gaseous Zn(allyl)Cl⁻, doublet, anion of: (allyl)chlorozinc by ωB97X-D3(BJ) => shortest center-to-ligand Zn-C distance 2.076 Å, longest centre–ligand distance r_max(Zn–C) 3.813 Å, Zn–Cl separation 2.311 Å, Cl-Zn-allyl angle 105 degrees